Simulation summary

KTe$_{3}$O$_{6}$F (space group R-3) | r2SCAN+rVV10 | G-modulus: 18 GPa | modulus of elasticity in tension: 46 GPa
Zn$_{2}$Mn$_{3}$O$_{8}$ (space group P6$_{3}$mc) | HSE06 | calculated minimum direct energy gap: 3.21 eV | ρ: 5.32 g/cm³ | energy above the lowest-energy combination of other phases: 16 meV per atom; vs measured: Zn2Mn3O8 (ordered spinel): density 5.06 g/cm³ (X-ray density)
GaNb$_{2}$VO$_{8}$ (space group P2$_{1}$2$_{1}$2) | HSE06 | calculated minimum direct energy gap: 2.57 eV
Na$_{8}$As$_{2}$Se (space group C2/m) | r2SCAN+rVV10 | ρ: 2.58 g/cm³ | energy above the lowest-energy combination of other phases: 27 meV per atom | atomisation energy per atom: 2.34 eV/atom
Na$_{2}$MgBr$_{4}$ (space group Cmmm) | HSE06 | calculated energy gap: 5.41 eV
orthorhombic ZnSiN2 (space group Pna21) | HSE06 | HSE06 Young's modulus: 320 GPa | G$_{HSE06}$: 128 GPa | bulk modulus B: 214 GPa
AlTi$_{4}$N$_{3}$ (space group P6$_{3}$/mmc), (10-12) surface plane | r2SCAN | work function: 3.34 eV
La$_{8}$Ge$_{5}$Te (space group I-4), (121) surface plane | r2SCAN | specific surface energy: 0.91 J/m^2
Ca$_{3}$Zn$_{2}$Ge$_{3}$ (space group Cmcm) | r2SCAN | V/N: 21.4 Å³/atom
Rb$_{2}$AlH$_{4}$F (space group P4/mmm) | r2SCAN | K$_{0}$: 23 GPa
CaNi$_{2}$O$_{4}$ (space group Cmcm) | r2SCAN (remark: the magnetic order is undecided) | site magnetic moment (max.): 0.92 Bohr magnetons | magnetization: 0.34 T | magnitude of the spin polarisation P at the Fermi energy: 100 % | FM stabilisation energy against the most favourable competing order: 4 meV per magnetic atom
ordered ZnTe$_{0.5}$Se$_{0.5}$ (space group R3m) | r2SCAN | formation enthalpy: -0.68 eV/atom
Li$_{4}$AgF$_{5}$ (space group R-3m) | r2SCAN | G-modulus: 23 GPa | modulus of elasticity in tension: 62 GPa
Cu$_{2}$ZnSiSe$_{2}$S$_{2}$ (space group C2) | HSE06 | calculated energy gap: 2.06 eV
PbMn2F6 (space group P-31m) | r2SCAN | ρ: 5.15 g/cm³ | energy above the lowest-energy combination of other phases: 26 meV per atom | atomisation energy per atom: 4.37 eV/atom
ordered Sr$_{0.25}$Ca$_{0.75}$O (space group R-3m) | HSE06 | calculated energy gap: 5.03 eV